crystal	system	theory	remark	gallium-71 quadrupolar coupling C_Q [MHz]
amorphous gallium zinc oxide with an atomic Ga:Zn ratio of 1:1	Ga atom (bonded to 4 O at 1.84 to 1.87 Å) (the higher in coupling of 2 such), melt-quench model no. 7, without defects	HSE06 on r2SCAN geometries	such values missed their lab check; a learned potential made the glass	16.4